DFT results

* GaPd6V (P4/mmm, tetragonal): r²SCAN mean Bader charge on vanadium atoms 1.31 e, mean Bader charge on palladium atoms -0.33 e, mean Bader charge on gallium atoms 0.67 e
* tantalum oxytribromide (TaOBr3) (C2/m, monoclinic): r2SCAN+rVV10 mean Bader charge on tantalum atoms 2.60 e, mean Bader charge on oxygen atoms -1.18 e, mean Bader charge on bromine atoms -0.47 e
* Ba3PAt2 (C2/m, monoclinic): r2SCAN+rVV10 mean Bader charge on barium atoms 1.25 e, mean Bader charge on phosphorus atoms -2.01 e, mean Bader charge on astatine atoms -0.88 e
* In2ScF5 (C2/c, monoclinic): r²SCAN mean Bader charge on scandium atoms 2.25 e, mean Bader charge on indium atoms 0.90 e, mean Bader charge on fluorine atoms -0.81 e